Calculated properties

According to r2SCAN+rVV10, PbMg3O8B2 (P21/c) (spin polarisation off) has a density of 4.96 g/cm³ and a cohesive energy of 5.63 eV/atom.

According to r²SCAN, the (110) surface of quadruple perovskite Mn7BiO12 (C2/m) has a surface energy of 1.00 J/m2.

According to GGA-PBEsol, Zn5BeLi18P3 (P31m) has a shear modulus of 32 GPa and a Young's modulus of 77 GPa.

At the r²SCAN level, Ca2C3 (C2/m) shows a formation energy of -0.28 eV/atom.

According to revTPSS, Sc2Y3Ge3 (P63/mcm) has a net magnetic moment of 0.00 μB/atom.

According to r²SCAN, Sn2Bi2O7 (P212121) has a net magnetic moment of 0.00 μB/atom.

At the r²SCAN level, the (010) surface of RuNiTc2 (Cmcm) (spin polarisation off) shows a work function of 4.90 eV.

According to r²SCAN, the (213) surface of ZnPt2Ti (I4/mmm) has a work function of 4.67 eV.